DFT results

Calculations on Rh2CoGe [I4/mmm] with a learned potential, harmonic, on a structure that the potential relaxed and DFT didn't yield a lowest Γ-point optical phonon frequency from a machine-learned potential (negative if imaginary) of 123 cm-1, a highest zone-centre mode wavenumber from an ML force field neglecting LO/TO splitting of 248 cm-1, a MLIP-predicted frequency of the softest cell-doubling mode (negative for an unstable mode) of -62 cm-1, a most negative phonon frequency (MLIP, 0 if no imaginary modes) of -62 cm-1 and a MLIP maximum phonon frequency of 268 cm-1.
Calculations on indium aluminum tin chloride (InAlSnCl6) [Pna21] with a learned potential, harmonic, on a structure that the potential relaxed and DFT didn't yield a lowest Γ-point optical phonon frequency from a machine-learned potential (negative if imaginary) of 17 cm-1, a highest zone-centre mode wavenumber from an ML force field neglecting LO/TO splitting of 505 cm-1, a MLIP-predicted frequency of the softest cell-doubling mode (negative for an unstable mode) of 14 cm-1, a most negative phonon frequency (MLIP, 0 if no imaginary modes) of 0 cm-1, a MLIP maximum phonon frequency of 510 cm-1 and a mean phonon frequency ⟨ω⟩ (MLIP) of 157 cm-1.